First-principles data

amorphous Si3N4 bearing 4.3 NH2 and 4.3 NH nm⁻² compared with amorphous SiO2 bearing 4.1 OH nm⁻², initial uptake of MoCl5 after the inhibitor acetylacetone (enol) (100 Pa; a full layer wherever it stays), 10 Pa precursor partial pressure | transition-state theory on optB88-vdW//r²SCAN+rVV10 (no better than guessing on published processes) (remark: r2SCAN+rVV10 missed its lab check on sticking probabilities; first steps on ideal surfaces, not a film's selectivity; one patch of a glass that a learned potential made; the limits are for a further step that takes 1 s or no time; the slab has a lower form; this approach missed its lab check on selectivity; uptake on Si3N4 may be too high; uptake on SiO2 may be too low) | lower limit of log10(uptake rate on Si3N4 / uptake rate on SiO2) at 250 °C: -52.2 | lower limit of log10(uptake rate on Si3N4 / uptake rate on SiO2) at 400 °C: -41.5 | lower limit of log10(uptake rate on Si3N4 / uptake rate on SiO2) at 550 °C: -34.4 | upper-bound log10 uptake-rate ratio Si3N4/SiO2 at 250 °C: -30.2 | upper-bound log10 uptake-rate ratio Si3N4/SiO2 at 400 °C: -24.4 | upper-bound log10 uptake-rate ratio Si3N4/SiO2 at 550 °C: -20.4